TMS-capped α-cristobalite SiO2(101) (2.4 OTMS/nm², 2.4 OH/nm²), etch step (*O)Si(CH3)3 + HF(g) + NH3(g) → (*O)SiF(CH3)2 + CH4(g) + NH3(g) (HF replacing CH3, with NH3 as the proton's relay), 1.63 nm² surface cell by transition-state theory on HSE06-D3(BJ)//r2SCAN+rVV10 (remark: r2SCAN+rVV10 missed its lab check on barriers; a higher saddle may lie on the way) => log10 k_ads→TS (s⁻¹) at 25 °C, adsorbed state as reactant -25.0, log10 k_ads→TS (s⁻¹) at 250 °C, adsorbed state as reactant -8.8, log10 k_ads→TS (s⁻¹) at 600 °C, adsorbed state as reactant -0.2
otherwise clean Si(001)-2×1, reaction CH3* + H* → CH4(g) (recombinative desorption) at facing atoms of two dimer rows (Si-CH3 and Si-H), 2.36 nm² cell by transition-state theory on RPBE//r2SCAN+rVV10 (remark: r2SCAN+rVV10 missed its lab check on barriers; a bare dimer is flat rather than buckled in some state; a state with two lone dangling bonds may have a lower, spin-polarized form) => log10 k (k in s⁻¹) at 400 °C -7.3, log10 k (k in s⁻¹) at 600 °C -2.5, log10 k (k in s⁻¹) at 800 °C 0.4, log10 k (k in s⁻¹) at 1000 °C 2.5